Task: estimate the DFT (r2SCAN) result for the 99Ru nuclear gamma resonance (NGR) spectrum of hexagonal Ru3Ta in P63/mmc.
Answer: isomer shift against Ru metal (Ru) 0.00 mm/s, quadrupole coupling (Ru) 0.18 mm/s, field gradient Vzz (Ru) 2.32 ×10²¹ V/m² and field gradient's asymmetry (Ru) 0.46

Q: What does DFT (r2SCAN) give for the 99Ru nuclear gamma resonance (NGR) spectrum of cubic AlZnRuNi in F-43m?
A: The isomer shift against Ru metal (Ru) is -0.46 mm/s and the quadrupole coupling (Ru) is 0.00 mm/s.

Q: What does DFT (r2SCAN) give for the 99Ru Mössbauer spectrum of Ba3ZnRuIrO9 in P-3m1?
A: The isomer shift against Ru metal (Ru) is 0.00 mm/s, the quadrupole coupling (Ru) is -0.06 mm/s, the field gradient Vzz (Ru) is -0.73 ×10²¹ V/m² and the field gradient's asymmetry (Ru) is 0.45.

Task: estimate the DFT (r2SCAN) result for the 99Ru nuclear gamma resonance (NGR) spectrum of tetragonal RuSrAs2 in P4/nmm.
Answer: isomer shift against Ru metal (Ru) -0.49 mm/s, quadrupole coupling (Ru) 0.37 mm/s, field gradient Vzz (Ru) 4.83 ×10²¹ V/m² and field gradient's asymmetry (Ru) 0.00

Task: estimate the DFT (r2SCAN) result for the 99Ru Mössbauer spectrum of MgFe3Ru3P4 in P-6m2.
Answer: isomer shift against Ru metal (Ru) -0.46 mm/s

Task: estimate the DFT (r2SCAN) result for the 99Ru Mössbauer spectrum of NiRuIr3 in P21/m.
Answer: isomer shift against Ru metal (Ru) -0.14 mm/s, quadrupole coupling (Ru) 0.16 mm/s, field gradient Vzz (Ru) 2.06 ×10²¹ V/m² and field gradient's asymmetry (Ru) 0.38

Q: What does DFT (r2SCAN) give for the 99Ru Mössbauer spectrum of SrRu2Ga3 in Cmcm?
A: The isomer shift against Ru metal (Ru) is -0.43 mm/s, the quadrupole coupling (Ru) is -0.79 mm/s, the field gradient Vzz (Ru) is -10.2 ×10²¹ V/m² and the field gradient's asymmetry (Ru) is 0.13.

Q: What does DFT (r2SCAN) give for the 99Ru nuclear gamma resonance (NGR) spectrum of hexagonal Ru3Hf3Ge2Si in P-62m?
A: The isomer shift against Ru metal (Ru) is -0.30 mm/s, the quadrupole coupling (Ru) is 0.13 mm/s, the field gradient Vzz (Ru) is 1.68 ×10²¹ V/m² and the field gradient's asymmetry (Ru) is 0.51.